Q: What does rev-vdW-DF2 give for W(110) with adsorbed F2 and no other surface species or termination layer (coverage 0.88 per nm², reacted: split into 2 × F (on W), 1 F-F bond opened) (remark: the same calculation in r2SCAN+rVV10 missed its lab check)?
A: The reactive adsorption energy from the gas (negative if exothermic) is -7.86 eV.

Task: estimate the PBEsol ΔSCF on r²SCAN+rVV10 geometries result for a C atom (in C5HF6O2; bonded to H and 2 C) of reacted hexafluoroacetylacetone (enol) (split into C5HF6O2 (on Zr) and H (on O)) on clean (-111) face of ZrO2 in the monoclinic phase (at a coverage of 0.75/nm²) (remark: not checked against measurements; other products may be lower).
Answer: core-level C 1s binding-energy shift (relative to C bonded to H and 2 C in gaseous Hhfac) -1.50 eV

Task: estimate the scalar-relativistic r²SCAN result for a system of two uncharged Ga atoms in free space (lowest-energy spin-unrestricted solution found).
Answer: expectation value of S² (0.6 Å apart) 0.00, expectation value of S² (0.7 Å apart) 0.00, expectation value of S² (0.8 Å apart) 0.00, expectation value of S² (0.9 Å apart) 2.01, expectation value of S² (1 Å apart) 2.01 and expectation value of S² (1.1 Å apart) 2.01

Task: estimate the r²SCAN+rVV10 on rescaled rev-vdW-DF2 geometries result for subsurface interstitial O under the Al(111) surface (2.0 O atoms/nm², most stable site 2.15 to 4.3 Å deep) (remark: the same calculation in rev-vdW-DF2 missed its lab check on pure metals).
Answer: absorption energy (O taken from gaseous H2O minus H2, negative if exothermic) -1.28 eV and energy relative to O on the surface 0.90 eV

Task: estimate the rev-vdW-DF2//r²SCAN+rVV10 result for the reaction HfCl4 → HfCl3* + Cl* at a full inhibitor layer of bis(dimethylamino)dimethylsilane (bound by SiMe2(NMe2)2 → SiC6H17N2* + ½ H2; 1.9 per nm²) on bare Ru(0001) (1.57 nm² cell) (remark: not checked against measurements; an unconfirmed saddle; the inhibitors move aside, over an unknown barrier).
Answer: transition-state energy (relative to the separated reactants) -0.31 eV, activation barrier (from the adsorbed state) 0.32 eV and shift of the transition-state energy by the inhibitor (inhibited less uninhibited surface, each at its best site) 2.02 eV

Task: estimate the r²SCAN+rVV10 result for the band of the Si-H stretch of SiH bonded to two C and Si (2 modes per cell) at the reacting site before the step CH3(g) + H* → CH4(g) (at a surface Si atom) on H-covered 3C-SiC(001)-2×1 (1.5 nm² cell) (remark: not checked against measurements).
Answer: infrared intensity (per cell, field normal to the surface) 25 km/mol

Task: estimate the r²SCAN+rVV10 result for Bi_S in free-standing monolayer 2H-MoS2 (remark: a lower bound, as the guest's own compounds aren't counted; not checked against measurements).
Answer: formation energy when neutral (Mo-rich, with Bi from solid Bi) 1.21 eV and formation energy when neutral (S-rich, with Bi from solid Bi) 2.60 eV

Q: What does ωB97M-V/SMD//B3LYP-D4 give for the Si-N cleavage reaction in silicon nitride wet etching by aqueous H2F3⁻ (model cluster Si(OH)3-NH2) (3 extra explicit H2O, [etchant] = 1 M, associative pathway) (remark: this method missed its lab check)?
A: The electronic energy of the reactant complex relative to the separated reactants is -84.8 kJ/mol, the electronic energy of the first transition state relative to the separated reactants (Si-F forms and H transfer) is -63.1 kJ/mol, the electronic energy of the intermediate relative to the separated reactants (adduct) is -126.9 kJ/mol, the electronic energy of the second transition state relative to the separated reactants (Si-N breaks) is -104.7 kJ/mol and the electronic energy of the product complex relative to the separated reactants is -166.0 kJ/mol.

Task: estimate the transition-state theory on rev-vdW-DF2//r²SCAN+rVV10 result for dichlorobis(cyclopentadienyl)hafnium adsorbed on bare C54 TiSi2(001) surface (lateral cell area: 1.57 nm²) (remark: not checked against measurements; the adsorbed molecule has a nearly broken bond; the slab has a lower form).
Answer: Arrhenius activation energy of molecular desorption (250 °C) 2.27 eV, log10 of the rate constant of molecular desorption in s⁻¹ (150 °C) -9.0, log10 of the rate constant of molecular desorption in s⁻¹ (250 °C) -3.8, log10 of the rate constant of molecular desorption in s⁻¹ (350 °C) -0.3 and log10 of the rate constant of molecular desorption in s⁻¹ (450 °C) 2.2

Q: What does LAK on r²SCAN geometries give for an O atom (bonded to 1 In, 2 Ga and 1 Zn at 1.85 to 2.40 Å) in amorphous-phase InGaZnO4 (pristine, quenched model 1) (remark: such values missed their lab check; a learned potential made the glass)?
A: The quadrupole coupling C_Q of ¹⁷O is 3.83 MHz.

Task: estimate the LAK on r²SCAN geometries result for a Zn atom (bonded to 4 O at 1.94 to 2.06 Å) in amorphous In-Ga-Zn-O (In:Ga:Zn = 5:1:3) (pristine, quenched model 4) (remark: such values missed their lab check; a learned potential made the glass).
Answer: quadrupole coupling C_Q of ⁶⁷Zn 22.1 MHz

Q: What does PBEsol on HSE06 geometries give for Sn on Si's site next to a vacancy of O in alpha-quartz SiO2 [P3221] (charge +1, spin 1/2, about C1 symmetry, nucleus: Si with 4 O at 1.58 to 1.81 Å, part of the defect, 4.13 Å from the atom with the most spin) (remark: this charge is never the stable one; the isotropic part lacks core polarization)?
A: The isotropic ²⁹Si hyperfine coupling a is 0.32 MHz and the axial ²⁹Si hyperfine coupling b (A∥ = a + 2b) is -0.32 MHz.

Q: What does r²SCAN+rVV10 give for the reaction Si3H8(g) + H* → SiH3* + Si2H6(g) (exchange with a surface group; the molecule's Si atom gives one of its own H atoms to the leaving group, and takes the surface's) at a surface Si atom on H-terminated Si0.5Ge0.5(001)-(2×1), pseudomorphically strained to Si (−2.0%) (2.36 nm² slab cell) (remark: one random arrangement of the alloy)?
A: The zero-point correction to the activation barrier (from the adsorbed state) is -0.04 eV, the zero-point correction to the transition-state energy (relative to the separated reactants) is -0.01 eV, the zero-point correction to the adsorption energy before reaction is 0.04 eV and the zero-point correction to the reaction energy (from the separated reactants to the separated products) is 0.00 eV.

Task: estimate the rev-vdW-DF2 result for Sb adatom on free-standing 1L 1H-TaS2 with one top-face S atom exchanged for O (remark: the same calculation in r2SCAN+rVV10 missed its lab check; a site away from the opening is lower).
Answer: binding energy (at its deepest site, against the free atom, positive if bound) 2.43 eV, energy relative to bulk Sb (at its deepest site) 0.49 eV and energy relative to an adatom on the pristine sheet (at its deepest site) 0.03 eV

Task: estimate the B3LYP-D4/C-PCM result for the first intermediate in the aqueous cleavage of the Hf-O bond of Hf(OH)3-OZr(OH)3 (a cluster model of doped or mixed HfO2) by HF2⁻ (3 further explicit waters, etchant at 1 mol/L, a path on which the metal first binds the new group; at this point: with the bond whole and a new group other than water on the metal).
Answer: Hf-O distance (bond to the leaving group) 2.020 Å, Hf-F distance (new bond) 2.036 Å and angle between the new bond and the bond to the leaving group 165 degrees

Q: What does RPBE//rev-vdW-DF2 give for B20 PtAl [#198] (remark: not checked against measurements)?
A: The harmonic free energy of formation at 200 °C is -1.007 eV/atom, the harmonic free energy of formation at 300 °C is -1.004 eV/atom and the harmonic free energy of formation at 400 °C is -1.000 eV/atom.

Q: What does B2GP-PLYP-D3(BJ)//ωB97X-D3(BJ) give for the gas-phase dissociative electron attachment e⁻ + MoCl(CO) → MoCl⁻ + CO (remark: not checked against measurements; a ground state's spin is unsure)?
A: The thermochemical threshold energy at 0 K is 0.40 eV.

Task: estimate the LC-ωPBE-D3(BJ)/SMD//B3LYP-D4 result for the aqueous cleavage of the Sn-O bond of Sn(OH)3-OSn(OH)3 (a cluster model of SnO2) by F⁻ (4 further explicit waters, etchant at 1 mol/L, a path on which the metal first binds the new group) (remark: this method missed its lab check; includes the metal's uptake of water; the metal may hold too few waters; forms with a further bridge, which can be much lower, were left out).
Answer: Gibbs energy of the reactant complex relative to the separated reactants (25 °C) -81.0 kJ/mol, Gibbs energy of the first transition state relative to the separated reactants (Sn-F forms and 2 H transfers, 25 °C) -27.7 kJ/mol, Gibbs energy of the first intermediate relative to the separated reactants (with the bond whole and a new group other than water on the metal, 25 °C) -59.3 kJ/mol, Gibbs energy of the second transition state relative to the separated reactants (2 H transfers, 25 °C) -55.7 kJ/mol, Gibbs energy of the second intermediate relative to the separated reactants (with the bond whole and a new group other than water on the metal, 25 °C) -96.4 kJ/mol and Gibbs energy of the third transition state relative to the separated reactants (Sn-O breaks, 25 °C) -55.9 kJ/mol

Q: What does RPBE ΔSCF on r²SCAN+rVV10 geometries give for a Co atom (in C4CoO4; bonded to 4 C, and to Si of the surface; Co-C 1.75 to 2.02 Å, Co-surface Si 2.28 Å) of reacted Co2(CO)8 (split into 2 × C4CoO4 (on Co and Si)) on adsorbate-free CoSi2(111) cut to expose an intact Si-Co-Si sandwich layer (at a coverage of 0.91/nm²) (remark: its lab check passed, but had no case like this; other products may be lower; less sure for a transition metal in a compound)?
A: The core-level Co 2p3/2 binding-energy shift (relative to the substrate's own line) is 1.10 eV.

Q: What does HSE06 + transition-state theory with r²SCAN prefactors give for V_O in amorphous Ga-Zn-O (Ga:Zn = 2:1 at. ratio) (N = 168 atoms, sample 3) (remark: a learned potential made the glass; not checked against measurements)?
A: The activation energy of the defect's diffusivity (charge +2, 100 to 400 °C) is 1.84 eV and the log10 of the diffusivity's Arrhenius prefactor in cm²/s (charge +2, 100 to 400 °C) is -0.2.

Q: What does PBE0-D3(BJ)//ωB97X-D3(BJ) give for the electron-induced dipolar dissociation of gaseous GaI3 into I⁻ and GaI2⁺ (remark: not checked against measurements)?
A: The thermochemical threshold energy at 0 K is 7.23 eV.

Q: What does r²SCAN-D4/SMD//B3LYP-D4 give for the aqueous cleavage of the Ge-O bond of Ge(OH)F2-OGe(OH)3 (a cluster model of GeO2) by H2O2 (keeping its O-O bond) (3 further explicit waters, etchant at 1 mol/L, associative path) (remark: this method missed its lab check)?
A: The Gibbs energy barrier at 25 °C (largest rise from the reactants or any minimum reached first) is 26.6 kJ/mol and the log10 of the Eyring rate per bond in s⁻¹ (25 °C, 1 mol/L of etchant) is 8.1.

Q: What does r²SCAN+rVV10//rev-vdW-DF2 give for the reaction Rh(EtCp)(CO)2(g) + 7 O2(g) → Rh(s) + 7 CO2(g) + 2 CO(g) + 9/2 H2(g) (remark: this method missed its lab check, putting depositions too far uphill)?
A: The electronic reaction energy is -25.05 eV, the reaction free energy with each gas at 1 bar (200 °C) is -28.87 eV, the reaction free energy with each gas at 1 bar (300 °C) is -29.51 eV and the reaction free energy with each gas at 1 bar (400 °C) is -30.16 eV.

Q: What does PBEsol (partly with r²SCAN force constants) + T-matrix and Boltzmann transport give for Na at an interstitial site (Na(i)) in zinc blende boron phosphide [#216] (1×10²⁰ cm⁻³ of defects in the +1 charge state, neglecting phonon-carrier scattering) (remark: the same calculation in r2SCAN missed its lab check on dopants that give free carriers)?
A: The lattice thermal conductivity at 300 K (free paths limited by boundaries to 20 nm) is 24.8 W/(m K), the lattice thermal conductivity at 300 K (free paths limited by boundaries to 100 nm) is 56.9 W/(m K) and the lattice thermal conductivity at 300 K (free paths limited by boundaries to 1000 nm) is 125 W/(m K).

Q: What does RPBE//r²SCAN+rVV10 give for the etch step Cl2(g) → Cl (on 1 As) + Cl (on 1 Ga) (Cl2 breaking its Cl-Cl bond) on pristine GaAs(110) surface (lateral cell area of 1.35 nm²) (remark: not checked against measurements; a barrierless path may exist)?
A: The activation barrier (from the start of the path) is 0.13 eV, the transition-state energy (relative to the separated reactants) is -0.09 eV and the reverse barrier is 1.98 eV.

Task: estimate the r²SCAN result for polar o-ZrO2 with 6.25% of the cations replaced by Lu and 1.56% of the O sites left vacant as compensation (biaxially strained (+2%) (111) film, one Zr30Lu2O63 special quasi-random supercell, monodomain state, direction 1 the long axis and direction 3 the polar axis, with P measured from fluorite) (remark: not checked against measurements).
Answer: piezoelectric constant d33,f of a clamped film (along its normal) 1.43 pm/V

Q: What does ωB97M-V//ωB97X-D3(BJ) give for gaseous Ir(CO)4 (name: tetracarbonyliridium)?
A: The change in the cation's energy on relaxing from the neutral's geometry is -0.60 eV and the change in the anion's energy on relaxing from the neutral's geometry is -0.82 eV.

Task: estimate the r²SCAN result for substitutional S on the Cu sublattice at the (211) twin boundary in θ-CuAl2 (A = 0.74 nm² per solute) (remark: not checked against measurements).
Answer: Rice-Wang change in the work of separation per solute atom (negative if embrittling) (solute at its most stable site on either fracture surface) -2.62 eV, change in the work of separation per area (solute at its most stable site on either fracture surface) -0.57 J/m² and free-surface segregation energy from a substitutional site in bulk CuAl2 (negative if bound) (solute at its most stable site on either fracture surface) -3.12 eV

Q: What does transition-state theory on PBEsol with r²SCAN+rVV10's prefactor give for a single Cu adatom on Mo(110) covered by one pseudomorphic W layer (remark: not checked against measurements; the added element's arrangement is assumed)?
A: The rate per path of hopping in the easiest direction (25 °C) is 2.3e+06 s⁻¹, the rate per path of hopping in the easiest direction (100 °C) is 3.1e+07 s⁻¹, the rate per path of hopping in the easiest direction (250 °C) is 6.3e+08 s⁻¹ and the rate per path of hopping in the easiest direction (400 °C) is 3.3e+09 s⁻¹.

Task: estimate the optB88-vdW//PBE0-D3(BJ) result for the gas-phase reaction W(CH3)6 → W(CH2)(CH3)4 + CH4 (remark: the same calculation in ωB97M-V missed its lab check on main-group barriers).
Answer: activation enthalpy at 298 K (one step) 130.6 kJ/mol

Q: What does r²SCAN+rVV10 give for H2 adsorbed on a full inhibitor layer of ethanol (bound by EtOH + OH* → C2H5O* + H2O; 5.9 per nm²) on OH-terminated amorphous HfO2 (6.7 OH nm⁻²) (lateral cell area: 1.19 nm²) (remark: this method missed its lab check on layers' densities and losses; one patch of a glass that a learned potential made; the reference surface relaxed to a lower form)?
A: The molecular adsorption energy (negative if bound) is -0.14 eV.

Q: What does r²SCAN+rVV10 give for m-phase HfO2 (P21/c) containing aluminum at 6.25% and tantalum at 6.25% of all cations (zero stress, one Hf28Al2Ta2O64 special quasirandom structure (SQS))?
A: The mean Born effective charge of Al is 3.48 e, the mean Born effective charge of Hf is 5.13 e, the mean Born effective charge of Ta is 6.21 e and the mean Born effective charge of O is -2.55 e.